Task: estimate the HSE06 result for the (001) surface of ZnMoO4 [P2/c] (ending in O over O and ZnMo, from the bulk band edges).
Answer: electron affinity 5.58 eV

Q: What does HSE06 give for Y2ZnO4(001) [No. 12] (terminated by O over Y, from the bulk band edges)?
A: The electron affinity is 2.36 eV.

Q: What does r²SCAN+rVV10 give for ordered CdSe0.5S0.5(102) [No. 122] (terminated by Cd2SeS over Cd2SeS, from the bulk band edges)?
A: The electron affinity is 4.90 eV.

Q: What does r²SCAN give for BaTiOF4(001) [No. 57] (terminated by a half-occupied layer of OF2 over BaTiF2, from the bulk band edges)?
A: The electron affinity is 4.47 eV.

Q: What does r²SCAN give for SrPdO3(111) [No. 20] (terminated by SrO2 over Pd, from the bulk band edges)?
A: The electron affinity is 4.15 eV.

Task: estimate the r²SCAN result for γ-Mg2GeO4(111) (terminated by a half-occupied layer of Mg over 4 O, from the bulk band edges).
Answer: electron affinity 0.80 eV

Q: What does HSE06 give for Sr3AlHO4(101) [No. 140] (terminated by a half-occupied layer of HO2 over Sr, O, SrAl, O, Sr, HO2 and Sr, from the bulk band edges)?
A: The electron affinity is -0.16 eV.

Q: What does HSE06 give for the (011) surface of Cs(NH3)OH [P21/c] (ending in H over 2 H (out of 3 H), H (out of 3 H) and NO, from the bulk band edges)?
A: The electron affinity is -0.55 eV.

Task: estimate the r²SCAN result for the (001) surface of GdAl22O34 [P-1] (ending in GdO2 over 2 Al, from the bulk band edges).
Answer: electron affinity 2.80 eV

Task: estimate the r²SCAN+rVV10 result for Cs3AlAs2(10-1) [No. 14] (terminated by Cs over Cs and 2 Cs, from the bulk band edges).
Answer: electron affinity 0.71 eV

Q: What does r²SCAN give for TlBe2(BO3)F2(10-14) [No. 155] (terminated by O over Be, from the bulk band edges)?
A: The electron affinity is 2.81 eV.

Task: estimate the HSE06 result for the (001) surface of Sm(NH2SO3)3·H2O [P-1] (ending in O (out of SO) over half a plane of O, H, S (out of SO) and N2HO, from the bulk band edges) (remark: 4f levels left out).
Answer: electron affinity 2.41 eV

Task: estimate the r²SCAN+rVV10 result for ordered Mg0.5Cd0.5Te0.75Se0.25(100) [No. 5] (terminated by Cd (out of MgCd) over 2 Te, MgCd and TeSe, from the bulk band edges).
Answer: electron affinity 3.74 eV

Task: estimate the HSE06 result for Bi3GaS6(010) [No. 36] (terminated by 2 S over S, from the bulk band edges).
Answer: electron affinity 4.68 eV

Q: What does r²SCAN give for a (10-1)-oriented surface of monoclinic TbO(OH) (terminated by H over O, from the bulk band edges) (remark: 4f levels left out)?
A: The electron affinity is 1.11 eV.

Q: What does HSE06 give for Ca2WO5(001) [No. 5] (terminated by O over Ca, from the bulk band edges)?
A: The electron affinity is 1.14 eV.

Task: estimate the r²SCAN result for the (101) surface of AgGaSeS [I212121] (ending in Ag over S, from the bulk band edges).
Answer: electron affinity 4.44 eV

Task: estimate the r²SCAN+rVV10 result for CuN3(110) [No. 141] (terminated by N over CuN, from the bulk band edges).
Answer: electron affinity 3.65 eV

Q: What does r²SCAN+rVV10 give for As2SeS2(101) [No. 14] (terminated by AsSeS over As2S2, from the bulk band edges)?
A: The electron affinity is 4.64 eV.

Task: estimate the HSE06 result for LiNbO3-type ZnTiO3(11-20) (terminated by 2 O over O, from the bulk band edges).
Answer: electron affinity 3.57 eV

Task: estimate the r²SCAN result for Ca10(PO4)6Te(10-11) [No. 147] (terminated by O (out of CaO2) over Ca (out of CaO), O (out of CaO), O, PO, CaO (out of CaO2) and PO2, from the bulk band edges).
Answer: electron affinity 1.55 eV

Task: estimate the HSE06 result for the (11-20) surface of Zn2ScSbO6 [R3] (ending in O over O and O, from the bulk band edges).
Answer: electron affinity 3.80 eV

Task: estimate the r²SCAN+U result for AgMgNiF6(011) [No. 15] (terminated by F over 2 F, from the bulk band edges).
Answer: electron affinity 7.12 eV

Q: What does r²SCAN+U give for the (111) surface of double perovskite Ba2MnMoO6 [Fm-3m] (ending in half a plane of Mn over BaO3, from the bulk band edges)?
A: The electron affinity is 1.91 eV.